First-principles data

* quartz (SiO2) [P3_221], defect pair of a substitutional C impurity at the Si site and a substitutional Zr impurity at the Si site, charge 0, C1 symmetry, local vibrational mode: the highest of 5, in a phonon gap: PBEsol at r²SCAN's lattice (remark: its lab check passed, but had no case like this; the structure may be metastable in r2SCAN) ω_harm 1011 cm⁻¹
* wurtzite GaN with Y on 33.3% of the cation sites, (0001) film at +3% biaxial strain, one quasi-random Ga32Y16N48 cell, single domain: LDA (remark: not checked against measurements) elastic stiffness C11 219 GPa, elastic stiffness C12 112 GPa, elastic stiffness C13 107 GPa, elastic stiffness C33 197 GPa, elastic stiffness C44 76 GPa
* EtOH adsorbed on amorphous HfO2 with 6.7 F per nm², molecular adsorption, coverage 0.84 nm⁻²: HSE06-D3//r²SCAN+rVV10 (remark: not checked against measurements; one small patch, and a learned potential made the glass; the surface is metastable, as it has a lower form; a bond of the surface opens) E_slab+ads − E_slab − E_ads,free -1.57 eV
* bare Mo(110), reaction Hf(NMe2)4 → Hf(NMe2)3* + NMe2* (Hf(NMe2)4 = tetrakis(dimethylamido)hafnium) at a full inhibitor layer of butylphosphonic acid (bound by BuPO3H2 → PC4H10O3* + ½ H2; 5.9 per nm²), 1.54 nm² cell, gas at 10 Pa: transition-state theory on optB88-vdW//r²SCAN+rVV10 (remark: not checked against measurements; a structure isn't fully relaxed; a surface atom is drawn up, over an unknown barrier; an inhibitor lifts off the surface, over an unknown barrier; from a constrained structure, not a true saddle; includes a rearrangement of the surface; its electronic state is in doubt; the final products' energy is unknown; the inhibitors move aside, over an unknown barrier; the top may be a constrained point on the way into the layer; with estimated vibrations) log10 of the net rate per site in s⁻¹ at 150 °C, for this reaction in the absence of competing ones -70.0, log10 of the net rate per site in s⁻¹ at 250 °C, for this reaction in the absence of competing ones -57.9, log10 of the net rate per site in s⁻¹ at 350 °C, for this reaction in the absence of competing ones -49.5
* reaction Ta(N(CH3)2)2* → Ta(CH3NCH2)(N(CH3)2)* + H* on Al-terminated Al3Ta(110): RPBE//rev-vdW-DF2 (remark: the barrier may be too low, as DFT didn't follow the whole path) E_TS − E_IS, with the adsorbed reactant as initial state 0.37 eV
* Hf-substituted anatase TiO2 (5 Hf on Ti sites per 8 formula units), one special quasirandom structure, stress-free, space group P2: r²SCAN+rVV10 (remark: not checked against measurements) smallest lattice constant 3.904 Å, second-largest lattice parameter 3.904 Å, longest cell parameter 10.183 Å, cell volume divided by the number of formula units 38.79 Å3, greatest distance of any atom from its ideal site 0.14 Å
* cristobalite-like GeSe2 [I-42d], substitutional Cl impurity at the Se site: r²SCAN+rVV10 with HSE06 band edges (remark: a charge may not be stable; such peaks were too low in GaN; this method missed its lab check on levels) free-to-bound emission peak (radiative hole capture, initial q = 0) 0.50 eV
* amorphous Si3N4 surface with 4.3 NH2 nm⁻² and 4.3 NH nm⁻², reaction N-H* + SiH2I2 → N-SiH2I* + HI, simulation cell cross-section 1.16 nm²: HSE06-D3(BJ)//r²SCAN+rVV10 (remark: r2SCAN+rVV10 missed its lab check on barriers; its edge-sharing tetrahedra may be unusually reactive; one patch of a glass that a learned potential made; the slab has a lower form) energy of the transition state with respect to the separated reactants -0.91 eV
* electron-induced loss of a singly charged oxygen cation from gas-phase MoOBr3 leaving neutral MoBr3 and 2 free electrons: r²SCAN-D4//ωB97X-D3(BJ) (remark: not checked against measurements) minimum energy thermochemically required for the reaction at 0 K 20.03 eV
* amorphous InGaZnO4, O atom (bonded to 2 In, 1 Ga and 1 Zn at 1.93 to 2.34 Å), defect-free, quenched sample 1: r²SCAN (remark: such values missed their lab check; a learned potential made the glass) ¹⁷O quadrupolar coupling constant C_Q 4.84 MHz, η_Q 0.54
* ZrN [Fm-3m], solute Mn atoms, Δμ_i ≤ 0 and vacancy E_f ≥ 0 as the only bounds on the rich limits, no limits from other compounds: optB86b-vdW on r²SCAN geometries (remark: not checked against measurements) Zr-rich equilibrium activation enthalpy of interstitial diffusion, with its most stable site as the zero of energy 3.97 eV, N-rich equilibrium activation enthalpy of interstitial diffusion, with its most stable site as the zero of energy 6.79 eV
* α-Ga2O3, substitutional As impurity at the O site, charge state -1: HSE on-site IFC of As (softest axis) 14.2 eV/Å², middle eigenvalue of the on-site force-constant matrix of As 27.2 eV/Å², on-site force constant of As along the stiffest direction 34.2 eV/Å²